Computed values

r2SCAN+rVV10 predicts that glassy C (density 2.3 g/cm³) (remark: a learned potential made the glass; this method failed its lab check; its conductivities tend to be low) has an Allen-Feldman thermal conductivity at 300 K of 1.95 W/(m K) and an α(300 K) of 1.11 mm²/s.
r2SCAN with HSE06's shift predicts that glassy (HfO2)0.62(SiO2)0.38 (remark: a learned potential made the glass) has a calculated Tauc bandgap E_g of 5.805 eV and a refractive index at 633 nm of 1.866.
r2SCAN+rVV10 gives glassy (Ta2O5)0.5(Bi2O3)0.3(Al2O3)0.12(Nb2O5)0.08 (remark: a learned potential made the glass) an electronic dielectric constant ε_el of 4.38 and an ε_s of 24.1.
r2SCAN with HSE06's shift predicts that amorphous Sb36Te39Se25 (remark: a learned potential made the glass) has a refractive index at 1550 nm of 4.328.